Calculated properties

## Ge7SiSn4 [P3m1], (0001) biaxial strain, ε = -2%
PBEsol results
density of states within about 0.4 eV of the Fermi level: 0.195 states/eV per atom
mean in-plane stress, positive in tension: -2.644 GPa

## scandium monoselenide [P63/mmc]
r²SCAN results
density of states within about 0.4 eV of the Fermi level: 0.659 states/eV per atom
highest zone-centre vibration of the computed cell: 255.6 cm⁻¹

## N6Ti2VZr3 [P-3m1]
r2SCAN+SOC results
density of states within about 0.4 eV of the Fermi level: 0.479 states/eV per atom

## HfPt2Sr [Cmmm]
HSE06 results
density of states within about 0.4 eV of the Fermi level: 0.450 states/eV per atom

## Au2GaTa [Cmmm]
HSE06 results
density of states within about 0.4 eV of the Fermi level: 0.362 states/eV per atom
highest zone-centre vibration of the computed cell: 151.4 cm⁻¹

## Hf3InTi [Imm2]
optB88-vdW results
density of states within about 0.4 eV of the Fermi level: 1.171 states/eV per atom

## yttrium diselenide [P4/nmm]
r²SCAN results
density of states within about 0.4 eV of the Fermi level: 0.141 states/eV per atom

## ordered ZrTaSi0.5Ge0.5 [Imma], (001) plane strained biaxially by +2%, remaining dimensions unchanged
PBEsol results
density of states within about 0.4 eV of the Fermi level: 0.461 states/eV per atom
energy relative to the unstrained cell: 17.55 meV/atom
mean in-plane stress, positive in tension: 7.409 GPa

## Ge2SiTi3Zr3 [P-62m]
r2SCAN+SOC results
density of states within about 0.4 eV of the Fermi level: 0.641 states/eV per atom

## CeCoSi3 [Fmm2]
PBEsol results
density of states within about 0.4 eV of the Fermi level: 1.453 states/eV per atom
highest zone-centre vibration of the computed cell: 422.3 cm⁻¹

## SnGeO3 [R3m]
BEEF-vdW results
density of states within about 0.4 eV of the Fermi level: 0.235 states/eV per atom

## PtTa4 [Fmmm]
r²SCAN results
density of states within about 0.4 eV of the Fermi level: 0.950 states/eV per atom
highest zone-centre vibration of the computed cell: 192.0 cm⁻¹

## CrCu5 [Cmmm]
PBEsol results
remark: doubtful: it relaxed to a cell whose proportions differ from the given one's by over 8%
density of states within about 0.4 eV of the Fermi level: 0.483 states/eV per atom
shear modulus (Hill average): 57.95 GPa
Young's modulus (Hill average): 154.5 GPa
highest zone-centre vibration of the computed cell: 270.7 cm⁻¹
largest spin moment on one atom: 3.121 μB
Poisson's ratio (Hill average): 0.333

## B5N3As2 [Amm2]
r²SCAN results
density of states within about 0.4 eV of the Fermi level: 0.123 states/eV per atom
highest zone-centre vibration of the computed cell: 1430 cm⁻¹

## Al2C4Nb3Ti3 [P-3m1]
TM results
density of states within about 0.4 eV of the Fermi level: 0.311 states/eV per atom

## CoO12Y6 [R-3], in the Sc6CoO12 lattice
optB88-vdW results
density of states within about 0.4 eV of the Fermi level: 0.484 states/eV per atom
spin polarisation near the Fermi level: -52.74 %
largest spin moment on one atom: 1.311 μB

## In2ZnZr3 [P4/mmm]
HSE03 results
density of states within about 0.4 eV of the Fermi level: 0.620 states/eV per atom

## MnMoNbW [Imm2]
rVV10 results
density of states within about 0.4 eV of the Fermi level: 0.571 states/eV per atom

## ordered LaZnAs0.75P0.25 [Imm2]
r²SCAN results
density of states within about 0.4 eV of the Fermi level: 0.359 states/eV per atom
highest zone-centre vibration of the computed cell: 300.8 cm⁻¹
energy of mixing from LaZnAs and LaZnP in the P63/mmc structure: 3.382 meV/atom

## Zr3Sc3Ru2Pd4 [I4/mmm], -0.8% biaxial strain in the (110) plane
HSE06 results
density of states within about 0.4 eV of the Fermi level: 0.490 states/eV per atom
energy relative to the unstrained cell: 1.917 meV/atom
mean in-plane stress, positive in tension: -2.244 GPa

## AsGeLi [R3m]
PBEsol results
density of states within about 0.4 eV of the Fermi level: 0.152 states/eV per atom
highest zone-centre vibration of the computed cell: 279.2 cm⁻¹

## B2Ni3Sc [P6/mmm]
MS-B86bl results
density of states within about 0.4 eV of the Fermi level: 0.536 states/eV per atom

## AlPdRhZn [Imm2]
r²SCAN results
density of states within about 0.4 eV of the Fermi level: 0.362 states/eV per atom

## CuAu-I-type MnPt, (110) biaxial strain, ε = +2.25%
HSEsol results
density of states within about 0.4 eV of the Fermi level: 0.261 states/eV per atom
highest zone-centre vibration of the computed cell: 232.1 cm⁻¹
largest spin moment on one atom: 4.372 μB
energy relative to the unstrained cell: 11.11 meV/atom
mean in-plane stress, positive in tension: 5.221 GPa
measured: unstrained MnPt (P4/mmm): ordered moment = 4.3 μB (for Mn, atomically ordered)